Computed values

1. bare rutile TiO2(110), reaction Ti(CH3COO)2* + CH3COOH(g) → Ti(CH3COO)3* + H* (on O) at a top Ti atom (originally bonded to 5 O), 1.15 nm² cell: rev-vdW-DF2//r2SCAN+rVV10 (remark: not checked against measurements; a state may be metastable; sensitive to the slab's thickness) reaction energy ΔE for taking up the ligand -0.60 eV
2. β-ZrF4 (-111) surface, reaction Zr(acac)* + F* + Sn(acac)2(g) → Zr(acac)2* + SnF(acac)(g) at a top Zr atom (originally bonded to 6 F), cell area 1.80 nm²: RPBE//r2SCAN+rVV10 (remark: not checked against measurements) reaction energy ΔE for taking up the ligand 0.23 eV
3. HfF4(100) with one added HfF4 unit, reaction Hf* + F* + SiCl4(g) → HfCl* + SiFCl3(g) at the added Hf atom (originally bonded to 6 F), 1.52 nm² cell: HSE06-D3(BJ)//r2SCAN+rVV10 (remark: not checked against measurements) reaction energy ΔE for taking up the ligand -0.26 eV
4. fluorinated wurtzite ZnO(10-10), with 11.9 F per nm², reaction Zn* + F* + SiI4(g) → ZnI* + SiFI3(g) at a top Zn atom (originally bonded to 4 F and 1 O), 1.34 nm² cell: RPBE//r2SCAN+rVV10 (remark: not checked against measurements; the surface is metastable, as it has a lower form) reaction energy ΔE for taking up the ligand -1.01 eV
5. fluorinated monoclinic HfO2(-111), with 18.3 F per nm², reaction Hf(acac)3* + F* + Hacac(g) → Hf(acac)4* + HF(g) at a top Hf atom (originally bonded to already come out onto the surface, 6.3 Å from its site, and has 6 F), in a rebuilt form of the surface, 1.31 nm² cell: RPBE//r2SCAN+rVV10 (remark: not checked against measurements; a state may be metastable; crowded by its periodic images; the surface has many rebuilt forms, and lower ones may exist; the surface is metastable, as it has a lower form) reaction energy ΔE for taking up the ligand 2.21 eV
6. amorphous HfO2 with 6.7×10¹⁴ F atoms/cm², reaction Hf(Me2amd)* + F* + H(Me2amd)(g) → Hf(Me2amd)2* + HF(g) (Me2amd = N,N'-dimethylacetamidinate) at a top Hf atom (originally bonded to 5 F and 1 O), cell area 1.19 nm²: r2SCAN+rVV10 (remark: not checked against measurements; a state may be metastable; crowded by its periodic images; one patch of a glass that a learned potential made; the surface is metastable, as it has a lower form) reaction energy ΔE for taking up the ligand 0.25 eV
7. fluorinated β-Ga2O3(010), with 11.6 F per nm², reaction Ga* + CO(g) → Ga(CO)* at a top Ga atom (originally bonded to 3 F and 2 O), 1.37 nm² cell: rev-vdW-DF2//r2SCAN+rVV10 (remark: not checked against measurements; the surface is metastable, as it has a lower form) reaction energy ΔE for taking up the ligand -0.69 eV
8. GaN(0001), with three F for every four top Ga atoms, reaction GaCl2* + F* + HCl(g) → GaCl3* + HF(g) at a top Ga atom (originally bonded to 3 N and 3 F), cell area 1.40 nm²: r2SCAN+rVV10 (remark: not checked against measurements; a state may be metastable; the polar slab has an unscreened field) reaction energy ΔE for taking up the ligand -0.32 eV